Simulation summary

Formula & System & Functional & Remark & Result \\
\hline
bilayer of GaSe-type Ga2SSe (Se-Ga-Ga-S from the bottom) on ZrS2 in AbC BccB stacking & stacking listed bottom to top, anions in uppercase, layers strained to a common in-plane lattice constant & r2SCAN+rVV10 & not checked against measurements & energy relative to AbC AbbA stacking 11.44 meV per unit cell; interlayer distance between facing atomic planes 3.221 Å; out-of-plane potential difference (top minus bottom, in vacuum) -162.7 mV; ω_shear (rigid layers) 13.4 cm⁻¹; layer-breathing phonon frequency with the layers treated as rigid 32.5 cm⁻¹; electron transfer between the layers (positive when the upper layer gains electrons) -1.64 ×10¹² cm⁻² \\
bilayer of GaSe-type GaInSe2 (Se-In-Ga-Se from the bottom) on SnSe2 in AbC BccB stacking & stacking listed bottom to top, anions in uppercase, layers strained to a common in-plane lattice constant & HSE06-D3(BJ) on r2SCAN+rVV10 geometries & not checked against measurements; sensitive to the layer spacing, which this method didn't relax & energy relative to AbC AbbA stacking 6.09 meV per unit cell \\
bilayer of GaSe-type Ga2SSe (S-Ga-Ga-Se from the bottom) on HfS2 midway between AbC AbbA and AbC BccB stacking & stacking listed bottom to top, anions in uppercase, layers strained to a common in-plane lattice constant & HSE06-D3(BJ) on r2SCAN+rVV10 geometries & not checked against measurements; sensitive to the layer spacing, which this method didn't relax & energy relative to AbC AbbA stacking 28.46 meV per unit cell \\